Calculated properties

With RPBE on r2SCAN geometries, we obtain for dissolved Sb in RuSi (Pm-3m) (rich limits set by the pure elements or spontaneous vacancies, ignoring other compounds) (remark: the same calculation in r2SCAN missed its lab check; may not be converged with the cell's size; this route is in doubt) an equilibrium activation energy of diffusion by Ru vacancies, from its most stable site (Ru-rich) of 6.71 eV and an equilibrium activation energy of diffusion by Ru vacancies, from its most stable site (Si-rich) of 5.29 eV.
Calculations on dissolved Ge in RuTi (#221) (chemical-potential range limited by precipitation of the pure elements or by vacancies forming spontaneously, without other compounds as competing phases) with PBEsol on r2SCAN geometries (remark: the same calculation in r2SCAN missed its lab check; this route is in doubt) yield an equilibrium activation energy of diffusion by Ru vacancies, from its most stable site (Ru-rich) of 8.91 eV, an equilibrium activation energy of diffusion by Ti vacancies, from its most stable site (Ru-rich) of 4.89 eV, an equilibrium activation energy of diffusion by Ru vacancies, from its most stable site (Ti-rich) of 5.21 eV and an equilibrium activation energy of diffusion by Ti vacancies, from its most stable site (Ti-rich) of 7.22 eV.